* (112) Pd<sub>2</sub>NiSi<sub>3</sub> surface (Pnma, No. 62), spin-unpolarized: DFT-r2SCAN surface energy per unit area 1.46 J m⁻²